Simulation summary

Crystal	Space group	Case	Method	Remark	Highest Γ-point phonon frequency [cm⁻¹]
orthorhombic Ba3Zn2Ge2	Immm, no. 71	-	HSE06	without LO-TO splitting	174
LiAlTe2	I-42d	-	GGA-PBEsol	without LO-TO splitting	336
orthorhombic Zr3Co4Ge2Si2	Immm, no. 71	-	GGA-PBEsol	without LO-TO splitting	423
rhombohedral Pd3Au2Sn3	R-3m, no. 166	-	GGA-PBEsol	without LO-TO splitting	194
monoclinic C2H5N7O4	P21/c, no. 14	external pressure of 1.5 GPa	CHGNet 0.3.0+D3(BJ) (machine-learned potential)	doubtful: it relaxed to a cell whose proportions differ from the given one's by over 8%; without LO-TO splitting	3255
tetragonal HfSiC2	P-4m2, no. 115	-	PET-MAD-S 1.6 (machine-learned potential)	without LO-TO splitting	746
orthorhombic PbMgSe2	Pmc21, no. 26	-	GGA-PBEsol	without LO-TO splitting	291
orthorhombic GaAlPAs	Pmm2, no. 25	(100) in-plane biaxial strain of +2.25%, no out-of-plane cell relaxation	GGA-PBEsol	without LO-TO splitting	390
monoclinic BaNaNiF6	C2, no. 5	-	MACE-MPA-0 (machine-learned potential)	doubtful; without LO-TO splitting	432
CaZn2Bi2	P-3m1	-	BEEF-vdW	without LO-TO splitting	155
triclinic C12H11Cl3CoN6	P-1, no. 2	external pressure of 0.5 GPa	rVV10	without LO-TO splitting	3287
orthorhombic Ti2TaVGe2	Immm, no. 71	-	GGA-PBEsol	without LO-TO splitting	342
orthorhombic CBr2Se4	Pna21, no. 33	external pressure of 1 GPa	rVV10	without LO-TO splitting	835
AuPbAs	P213	-	GGA-PBEsol	without LO-TO splitting	183
trigonal Sr3In3Ge2TaO14	P321, no. 150	-	SevenNet-0+D3(BJ) (machine-learned potential)	without LO-TO splitting	745
Cr5Ga2C3	R-3m	-	PET-OMat-S (machine-learned potential)	without LO-TO splitting	663